DFT results

Crystal; Space group; Functional; Result
ZrMn6Ge5Sb; P-6m2, no. 187; r2SCAN meta-GGA; "Bader volume averaged over Zr sites 14.3 Å³; Bader volume averaged over Mn sites 11.6 Å³; Bader volume averaged over Ge sites 17.6 Å³; Bader volume averaged over Sb sites 20.0 Å³"
Ti6InSb2; P-62m, no. 189; r2SCAN meta-GGA; "Bader volume averaged over Ti sites 13.6 Å³; Bader volume averaged over In sites 27.8 Å³; Bader volume averaged over Sb sites 30.6 Å³"
V4Mo3Fe; P4/mmm, no. 123; r2SCAN meta-GGA; "Bader volume averaged over V sites 10.8 Å³; Bader volume averaged over Mo sites 17.7 Å³; Bader volume averaged over Fe sites 15.2 Å³"
CeAmZr2O7; Imma, no. 74; r2SCAN+U; "Bader volume averaged over Ce sites 17.4 Å³; Bader volume averaged over Am sites 17.7 Å³; Bader volume averaged over Zr sites 10.1 Å³; Bader volume averaged over O sites 14.0 Å³"